Formula  Symmetry  Case  Method  Theoretical direct gap Eg,dir [eV]
Ti2FePdBi2  I-42d  at 2.5 GPa  DD-r²SCANH  1.073